AlGa3In4N8 (Pm) ((001) in-plane biaxial strain of -1%) was studied in GFN1-xTB (tight binding), where its energy relative to the unstrained cell equals 1.194 meV/atom and its mean in-plane stress, positive in tension equals -1.310 GPa.
Within PBE+U, MnCs2O2 (Ibam) is found to have a net magnetic moment of 0.00 μB per atom.
Within LDA, Ni3Pt3Fe2 (Pmmm) is found to have a net magnetic moment of 1.15 μB per atom.
Within PBE+D3(BJ), AlB2As3 (P-6m2) (at 0.5 GPa) is found to have a calculated band gap of 0.00 eV.